DFT results

1. orthorhombic SrLaLiSSe2 (Cmcm, #63): DFT (PBEsol) mean high-frequency relative permittivity 6.345, polarization-averaged long-wavelength refractive index 2.519
2. orthorhombic Mg2Hg2Te3Se (Fmm2, #42): DFT (PBEsol) (remark: doubtful) mean high-frequency relative permittivity 9.266, polarization-averaged long-wavelength refractive index 3.044
3. tetragonal Ba4GeS5 (I4, #79): r2SCAN meta-GGA mean atomic volume 31.3 A^3/atom
4. Al2CS (P-4m2): r2SCAN meta-GGA lattice parameter a 3.443 Å, c lattice constant 5.131 Å, density ρ 2.676 g/cm³, avg. NN distance r_NN 2.068 Å, average distance from S to its 4 nearest neighbors 2.349 Å
5. Bi2Se2ICl (Cm): r2SCAN+D3(BJ) formation enthalpy -0.69 eV atom⁻¹
6. trigonal Sc3In2YN6 (P-3m1, #164): DFT (PBEsol) bulk elastic modulus 193 GPa
7. Ag2GaBS4 (I-4): DFT (PBEsol) static relative permittivity 10.3
8. cubic Ba2InBiO6 (Fm-3m, #225): HSE06 hybrid DFT mean atomic volume 15.0 A^3/atom